Simulation summary

1. gas-phase dissociative ionization e⁻ + AlMe2(GeH3) → AlMe(GeH3) + CH3⁺ + 2 e⁻: CCSD(T)//ωB97X-D3(BJ) (remark: not checked against measurements) thermochemical threshold energy at 0 K 13.27 eV
2. anatase polymorph of TiO2 doped substitutionally with 1 Sr (for Ti) and interstitially with 2 H per 16 formula units, stress-free C2 structure, lowest-energy arrangement identified, parent anatase axes, a ≤ b: DFT-LDA (remark: the same calculation in PBEsol on the r2SCAN+rVV10 structure missed its lab check) optical permittivity along a 6.34, optical permittivity along b 6.34, optical permittivity along c 5.83
3. alpha-alumina, substitutional W on the Al site (W_Al), lowest formation energy configuration for each q: r2SCAN meta-GGA (remark: the supercell may bias an open shell's anisotropy; not checked against measurements) lowest principal value of the elastic dipole (positive if it expands the crystal) (charge 0) 13.8 eV, middle principal value of the elastic dipole (positive if it expands the crystal) (charge 0) 16.6 eV, highest principal value of the elastic dipole (positive if it expands the crystal) (charge 0) 16.6 eV
4. wurtzite Al0.75Sc0.25N co-doped with Ca on 2.08% of cation sites and O on 2.08% of anion sites, zero stress, one Al35Sc12CaN47O special quasirandom structure (SQS): HSE06 hybrid DFT static permittivity perpendicular to c (at fixed strain) 8.97, static permittivity along c (at fixed strain) 12.13
5. atomic P adsorbed on Al-terminated θ-CuAl2(001): r²SCAN+rVV10//rev-vdW-DF2 (remark: the same calculation in rev-vdW-DF2 missed its lab check) formation energy (against PH3(g) and H2(g)) -1.51 eV
6. CdSe (space group F-43m), slip by 1/2[110] on (001), between atomic planes 1.53 Å apart: r2SCAN meta-GGA (remark: not checked against measurements) unstable stacking fault energy (relaxed only along the normal) 1103 mJ/m², fraction of the slip at the energy's maximum (relaxed only along the normal) 0.5, greatest restoring stress (relaxed only along the normal) 9.09 GPa
7. InGaZnO4 in a low-density amorphous state at 5.53 g/cm³, Ga atom (neighbours O at 1.79, 1.82, 1.85 and 1.94 Å; nearest metal Ga at 3.01 Å; 2.51 Å from the defect) at interstitial H (charge +1; as a hydroxyl; nearest metals Zn at 2.5 Å, Ga at 2.5 Å, Zn at 2.5 Å, Ga at 2.7 Å and Zn at 3.0 Å): LAK ΔSCF on r²SCAN geometries (remark: not checked against measurements; a learned potential made the glass; without the cell's charged background, about 0.2 eV higher per unit of positive charge) core-level Ga 2p binding-energy shift (relative to its element's mean in the defect-free film) 0.46 eV
8. Si-terminated tetragonal MoSi2(112) with one Mo atom 5.0 Å below the surface replaced by Cl, chlorine relaxes away from the ideal site: RPBE on rescaled rev-vdW-DF2 geometries (remark: the same calculation in rev-vdW-DF2 missed its lab check on pure metals) substitution energy (Cl taken from gaseous HCl minus ½ H2, Mo returned to solid Mo) 7.05 eV
9. amorphous SiO2 with 4.1 OH per nm², reaction O-H* + MoCl5 → O-MoCl4* + HCl at a full inhibitor layer of tris(dimethylamino)(methyl)silane (bound by SiMe(NMe2)3 + H* → SiC5H15N2* + C2H7N; 1.4 per nm²), 1.45 nm² cell: HSE06-D3(BJ)//r²SCAN+rVV10 (remark: not checked against measurements; from a constrained structure, not a true saddle; one patch of a glass that a learned potential made; the slab has a lower form) transition-state energy (relative to the separated reactants) -0.11 eV, shift of the transition-state energy by the inhibitor (inhibited less uninhibited surface, each at its best site) 0.40 eV
10. a free-standing (111) film of 5 cation layers cut from polar orthorhombic (Pca21) ZrO2, polar axis c, with 2 × (OH⁻ added on the positive face and H⁺ added on the negative face) per 46 Å² cell: r²SCAN+rVV10 (remark: not checked against measurements) mean bond length in cation layer 1 (counted from the polarization's positive face) 2.129 Å, mean bond length in cation layer 2 (counted from the polarization's positive face) 2.155 Å, mean bond length in cation layer 3 (counted from the polarization's positive face) 2.157 Å, mean bond length in cation layer 4 (counted from the polarization's positive face) 2.154 Å, mean bond length in cation layer 5 (counted from the polarization's positive face) 2.129 Å
11. reaction InHBr2(g) + e⁻ → InBr2⁺(g) + H(g) + 2e⁻: PBE0-D3(BJ)//ωB97X-D3(BJ) (remark: not checked against measurements) thermochemical threshold energy at 0 K 10.47 eV
12. oxidation of the Si–Sn bond in the SiGeSn cluster model Si(OH)3-SnH3 by H2O2 in aqueous solution, with 3 extra water molecules treated explicitly, 1 mol L⁻¹ etchant, oxidation via a multistep mechanism: ωB97M-V/SMD//B3LYP-D4 (remark: this method missed its lab check) gas-phase electronic part of the Gibbs energy barrier at 25 °C 13.9 kJ/mol, continuum solvation part of the Gibbs energy barrier at 25 °C -1.6 kJ/mol, zero-point part of the Gibbs energy barrier at 25 °C 2.4 kJ/mol, thermal enthalpy part of the Gibbs energy barrier at 25 °C -3.7 kJ/mol, entropic (-TΔS) part of the Gibbs energy barrier at 25 °C 59.4 kJ/mol
13. Si-terminated Mo5Si3(110) with an adlayer of (CH3)3CN, A = 1.68 nm²: rev-vdW-DF2 (remark: not checked against measurements; the surface itself rearranges; at best metastable in rev-vdW-DF2; a forced packing, past saturation) mean formation energy per adsorbate (5.4 per nm², against CH4(g), NH3(g) and H2(g)) 3.47 eV
14. Ta_3 cluster on the bare buckled-dimer Si(100) surface in its p(2×2) cell, most favorable adsorption geometry found, cluster unreacted with the surface: GGA-PBEsol (remark: the same calculation in r2SCAN+rVV10 missed its lab check; may include a change of the surface itself; an atom lies within the surface; rests on an intact structure that is metastable against reacting with the surface; the flat form isn't level) binding energy per atom against isolated adatoms (positive if bound) -0.05 eV, energy to detach one atom as an isolated adatom 0.59 eV
15. zincblende Si0.5Ge0.5 (space group F-43m), substitutional N on the Si site (N_Si), an ordered alloy, charge 0, spin 1/2, about Td symmetry, nucleus: Ge with 4 Si at 2.40 to 2.41 Å, 8.05 Å from the atom with the most spin, mean of 12 alike: r²SCAN on HSE06 geometries net spin on the atom (in its Voronoi cell) 0.004 electrons
16. clean Mo(110), surface Mo atom (bonded to 10 Mo, and to C of the adsorbate; level with the adsorbate-free surface's top heavy atom; one of 2 alike) beside the adsorbed product of the step ZnEt2 → ZnEt* + Et*, coverage 0.89 × 10¹⁴ cm⁻²: r²SCAN+rVV10 (remark: the product may have lower forms) shortest bond length Mo-Mo 2.66 Å, longest bond length Mo-Mo 3.15 Å, bond length Mo-C (to the adsorbate) 2.47 Å
17. amorphous In2O3 (a-In2O3), In atom (bonded to 5 O; 2.99 Å from the defect) at interstitial H (charge -1; as a hydroxyl; nearest metals In at 2.3 Å, In at 2.6 Å, In at 2.7 Å, In at 2.8 Å and In at 3.0 Å): r2SCAN meta-GGA (remark: not checked against measurements; a learned potential made the glass; it may ionize in a larger cell; metals trap two of the electrons, and in HSE06 such forms are almost never as stable as charge +1; includes a lasting rearrangement of the glass; without the cell's charged background, about 0.2 eV higher per unit of positive charge; with the core hole its sign may differ) initial-state In 1s binding-energy shift (relative to its element's mean in the defect-free film) -0.48 eV, initial-state In 1s binding-energy shift (relative to the same atom without the defect) -0.55 eV
18. gaseous CoCl2(C2H4): ωB97M(2)//PBE0-D3(BJ) energy of the broken-symmetry doublet relative to the quartet 35.5 kJ/mol
19. amorphous Ta2O5 with 4.7 OH per nm², reaction O-H* + MoO2Cl2 → O-MoO2Cl* + HCl at a full inhibitor layer of trimethoxy(propyl)silane (bound by Si(nPr)(OMe)3 + H* → SiC5H13O2* + CH4O; 1.6 per nm²), less one molecule per cell,, 1.27 nm² cell, gas at 10 Pa: transition-state theory on optB88-vdW//r²SCAN+rVV10 (remark: not checked against measurements; an unconfirmed saddle; one patch of a glass that a learned potential made; the slab has a lower form; with estimated vibrations) log10 of the net rate per site in s⁻¹, ignoring competing reactions (250 °C) 3.8, log10 of the net rate per site in s⁻¹, ignoring competing reactions (400 °C) 3.2, log10 of the net rate per site in s⁻¹, ignoring competing reactions (550 °C) 2.6
20. reaction AlF(NH2)2(g) + e⁻ → Al(NH2)2⁺(g) + F⁻(g) + e⁻: PBE0-D3(BJ)//ωB97X-D3(BJ) (remark: not checked against measurements) thermochemical threshold energy at 0 K 10.10 eV
21. gallium nitride (space group P6_3mc), wurtzite, (0001)[1-100] shear at a fixed hydrostatic pressure of 4 GPa, other stress components relaxed, stress and strain relative to the hydrostatic state: r2SCAN meta-GGA lowest phonon frequency (over a small supercell's wavevectors without the translations, negative if imaginary, at 31.5% shear strain) 1.25 THz
22. decomposition of chemisorbed or physisorbed SiH2F to surface-bound SiH2 and F on Si/Ti-terminated Ti5Si3(0001): harmonic transition-state theory on RPBE//rev-vdW-DF2 (remark: its magnetic state may differ from rev-vdW-DF2's; the program warned about an electronic state; the barrier may be too low, as DFT didn't follow the whole path) log10 of the backward rate constant in s⁻¹ (300 °C, per site at unit coverages) 5.1
23. the aqueous cleavage of the Si-C bond of Si(OSiH3)(OH)2-CH3 (a cluster model of a low-k organosilicate) by water, 3 further explicit waters, in pure water, a second alternative to the lowest path found, dissociative path: DLPNO-CCSD(T)/CBS//B3LYP-D4 plus ωB97M-V/SMD solvation (remark: this method missed its lab check; rough, as a constrained structure stands in for a saddle) Gibbs energy barrier at 25 °C (largest rise from the reactants or any minimum reached first) 219.6 kJ/mol
24. the reaction Ru(dmbd)(CO)3(g) + 6 NH3(g) → Ru(s) + 6 HCN(g) + 3 CO(g) + 11 H2(g), dmbd: 2,3-dimethylbutadiene: ωB97M(2) with measured sublimation enthalpies (remark: the same calculation in ωB97M-V missed its lab check) reaction enthalpy at 298 K 13.20 eV